Computed values

Lu₄Zr₃O₁₂ [P-1], substitutional Hf impurity at the Zr site (HfZr) (site 2 of 2), 1 in 6 | HSE | computed largest Eg near the Fermi energy: 5.892 eV | computed ε(lowest unoccupied) − ε(highest occupied): 5.892 eV
Ba₃Ag₂Sn₂, (001)-oriented film, about 8 Å thick (on the ordered crystal's own axes), with In for the outermost Sn | GGA-PBEsol | DOS within ~0.2 eV of EF: 1.170 states/eV per atom
Sc₃Au₂CuZn₃ (10-10) [P-62m], 6.1 Å film | r²SCAN | avg. NN distance rNN: 2.602 angstrom | film thickness (nucleus to nucleus): 4.423 angstrom | separation of the closest pair of atoms: 2.496 angstrom
Ti₂CrCo [Fm-3m], neutral Ti-on-Co antisite defect (TiCo), 32-atom cell | BEEF-vdW (remark: doubtful: the average over energy may be far from the value at the Fermi level itself, and can even change the other way) | DOS within ~0.4 eV of EF: 1.079 states/eV per atom
Sc₂MoSi₂ (100) [P4/mbm], 13.3 Å film | r2SCAN+SOC | electron work function: 3.71 eV
Y₃RhPd₂Ga₃ [P-62m] | HSE | computed VBM–CBM gap: 0.00 eV
K2UO4 [I4/mmm], (001) surface, 6.6 Å film | r2SCAN+D3(BJ)-ATM | EA: 1.87 eV
Y₄Au₃Zn [P4/mmm] | PET-OMat-S (machine-learned potential) | lowest zone-centre optic mode frequency (negative when imaginary): 39.41 cm^-1